DFT results

crystal & space group & case & method & remark & result \\
\hline
gaseous GeCl3(NiPr2) & - & name: trichloro(diisopropylamino)germane & B2GP-PLYP-D3(BJ)//ωB97X-D3(BJ) & not checked against measurements & vertical ionisation energy (VIE) 8.61 eV; IE_ad 8.09 eV; EA (adiabatic) 1.25 eV; vertical electron detachment energy of the anion 2.94 eV \\
SiOH–MoSi2(110) adsorption system (tetragonal substrate, molybdenum/silicon surface termination) & - & - & rev-vdW-DF2 & - & minimum Si-Si bond length between adsorbate and surface 2.27 Å; shortest adsorbate-to-substrate Si–Mo bond distance 2.76 Å; intramolecular O–H bond length of the adsorbed species 0.97 Å; intramolecular O–Si bond length of the adsorbed species 1.66 Å \\
TaF5···SiCl2 reactant complex on the gas-phase insertion pathway to Ta(SiCl2F)F4 & - & singlet & PBE0-D3(BJ)//ωB97X-D3(BJ) & not checked against measurements & H − H(separated reactants) at 298 K -64.9 kJ mol⁻¹ \\
am-In2O3 & - & In atom (bonded to 6 O; 3.29 Å from the defect) at interstitial H (charge -1; as a hydroxyl; nearest metals In at 2.6 Å, In at 2.7 Å, In at 3.0 Å, In at 3.2 Å and In at 3.2 Å) & r2SCAN & such values missed their lab check, which had only other elements; a learned potential made the glass; it may ionize in a larger cell; metals trap two of the electrons, and in HSE06 such forms are almost never as stable as charge +1; includes a lasting rearrangement of the glass & ¹¹⁵In quadrupolar coupling constant C_Q 262 MHz; EFG asymmetry parameter η 0.86 \\
diamond cubic Si & Fd-3m & Fe on Si's site, charge -1, 1 unpaired electron & r2SCAN & rough, as its electronic state depends on the k-points & radial distance R of the 3 nearest Si atoms from Fe 2.25 Å; force constant k of the Fe–Si stretch (3 nearest Si atoms) 8.1 eV/Å²; interatomic distance r(Fe–Si) to the 4th closest Si atom 2.28 Å; bond-stretching force constant k between Fe and its 4th closest Si atom 8.2 eV/Å² \\
β-Si3N4 & - & Au atom occupying a Si lattice site (Au_Si), charge +1, spin 1, about C1 symmetry, nucleus: N with 2 Si at 1.69 to 1.70 Å and 1 Au at 2.14 Å, 3.14 Å from the atom with the most spin & r2SCAN on HSE06 geometries & - & ¹⁴N nuclear quadrupole coupling constant 3.51 MHz; Voronoi spin population of the atom 0.392 electrons \\
amorphous In-Zn mixed oxide with a molar In-to-Zn ratio of 1:1 & - & O atom (bonded to 2 In and 2 Zn; 3.06 Å from the defect) at an O vacancy (charge +2; the missing O was bonded to 4 In; nearest metals In at 2.1 Å, In at 2.3 Å, In at 2.3 Å, In at 2.6 Å and Zn at 3.0 Å) & LAK on r2SCAN geometries & such values missed their lab check; a learned potential made the glass & ¹⁷O quadrupole coupling C_Q (eQV_zz/h) 2.92 MHz \\
gas-phase reaction Al(CH3CH(CH3)O)(C2H5)2 → Al(C2H5)2 + CH3CH(CH3)O & - & - & ωB97M(2)//PBE0-D3(BJ) & not checked against measurements & ΔH_rxn at 298 K 495.9 kJ mol⁻¹ \\
ε1-Cu3Ge & Pmmn & r2SCAN structure, axes a < c < b & LAK + Boltzmann transport with a constant mean free path & not checked against measurements & [ρ(B) − ρ(0)]/ρ(0) (orbital, B ⊥ J, mean of three axes, Bλ = 100 T nm) 2.3 %; [ρ(B) − ρ(0)]/ρ(0) (orbital, B ⊥ J, mean of three axes, Bλ = 1000 T nm) 43 %; orbital Δρ_∥/ρ_0 averaged over three axes at Bℓ = 100 T·nm 1.2 %; orbital Δρ_∥/ρ_0 averaged over three axes at Bℓ = 1000 T·nm 21 % \\
AlP & F-43m & Y_Al at the ISF on the (111) plane, charge 0, relative to its site in the bulk & r2SCAN (VASP) & not checked against measurements & E_site at d = 0.4 Å from the fault center (cation-face side, hexagonal layer) -0.161 eV; site energy at 2.8 Å from the fault center toward the anion face (hexagonal stacking) -0.035 eV; site energy at 3.6 Å from the fault center toward the cation face (cubic stacking) -0.133 eV; site energy at 5.9 Å from the fault center toward the anion face (cubic stacking) 0.001 eV; site energy at 9.9 Å from the fault center toward the cation face (cubic stacking) -0.001 eV \\
Ti(C6H6)(NH3)* → Ti(C6H6)* + NH3* on N/Ti-terminated TiN(100) & - & - & optB88-vdW//rev-vdW-DF2 & the same calculation in rev-vdW-DF2 missed its lab check; the saddle has no imaginary mode on a rigid slab & E_a from the adsorbed reactant 0.22 eV \\
O2/freestanding 1L-MoS2 with V_S in the top S plane at a concentration of 1 per 16 sites of that plane & - & coverage 0.72 per nm², intact & r2SCAN+rVV10 & - & shortest O(adsorbate)-Mo(surface) bond length 2.04 Å; largest Δd(O-O) on adsorption 0.214 Å \\